First-principles data

According to one-shot HSE06 on r²SCAN+rVV10 orbitals and geometries, an m-Hf0.5Zr0.5O2 (-111) slab in vacuum (P21/c, 6 cation layers) (Hf and Zr in alternate planes, with 2 H2O taken up on each face, doped with 1 Ge for Hf per 44 Å² cell, dopants in the second cation layer at the face with the higher vacuum level before doping) (remark: not checked against measurements) has a reaction energy for Ge doping that consumes rutile GeO2 and yields monoclinic HfO2 of 1.016 eV per Ge.